Calculated properties

- O vacancy near the amorphous Al2O3/amorphous SiO2 interface, 0.5 Å into the amorphous SiO2 from interface 1, at a site bonded to 1 Al + 1 Si: HSE06 (remark: one site in one model; a metastable level; this method missed its lab check) transition level above valence band of amorphous Al2O3 (+2/+1) 2.68 eV, transition level below conduction band of amorphous Al2O3 (+2/+1) 2.75 eV, transition level above valence band of amorphous SiO2 (+2/+1) 3.21 eV, transition level below conduction band of amorphous SiO2 (+2/+1) 4.27 eV, transition level above valence band of amorphous Al2O3 (+1/0) 1.44 eV, transition level below conduction band of amorphous Al2O3 (+1/0) 3.99 eV